{"formula": "Sb_3 cluster supported on a MoTe2 monolayer", "case": "most stable structure that is 3D or stands on the surface", "xc": "r2SCAN+rVV10", "r_min(Sb-Sb) within the cluster [angstrom]": 2.70, "distance to the nearest surface Te atom [angstrom]": 3.84, "qB(cluster) [e]": 0.02, "sum of the Hirshfeld spin moments of the cluster atoms [Bohr magnetons]": 1.0, "energy to detach the cluster from the support with its shape held frozen (positive if bound) [eV]": 0.43}